| Crystal | Space group | System | experiment | Functional | Theoretical smallest direct gap [eV] |
|---|---|---|---|---|---|
| Ge1 Te4 Zn2 | I-42m, tetragonal | (101) slab, 16.0 Å thick film | - | GGA-PBEsol | 0.839 |
| RbAlS2 | Ama2 | (110) surface, 7.8 Å film | - | HSE12+SOC | 3.861 |
| Y2S3 | Pnma | (010) surface, 5.7 Å film | bulk Y2S3 (monoclinic, P21/m): band gap 2.58 eV | r²SCAN+D3(BJ) | 2.249 |
| SrYCuS3 | P21/m | - | - | r²SCAN | 0.969 |
| thallium astatide | Fm-3m, cubic | - | - | HSE | 2.286 |
| zinc metasilicate | Pnma, orthorhombic | (001) slab, 9.6 Å thick film | - | HSE | 4.560 |
| Bi3 Cu1 O6 | P2/m, monoclinic | (110) slab, 9.5 Å thick film | - | vdW-DF2 | 0.312 |
| Al5 P4 Sb1 | I-4, tetragonal | (100) slab, 17.7 Å thick film | - | HSE | 1.709 |
| KNO2 | P21/c | (010) surface, 14.3 Å film | - | HSE | 4.310 |
| Lu2 O7 Zr2 | C2/m, monoclinic | (110) slab, 5.4 Å thick film | - | HSE | 4.836 |
| cobalt(III) chloride | C2/m, monoclinic | freestanding sheet, 2-layer slab | - | HLE17 | 1.667 |
| LaScNiS3 | P21/m | (010) surface, 7.5 Å film | - | r²SCAN | 0.420 |